CaCu3Ge4O12 (Im-3, #204) by r2SCAN => net magnetic moment 0.1 μB/atom